## Sn₃GeSi₂ [I4̄m2, #119], neutral Sn monovacancy (V_Sn) (next to 2 Ge and 2 Si), 30-atom cell, from the pure elements
SevenNet-l3i5 (machine-learned potential) results
energy of formation: 1.98 eV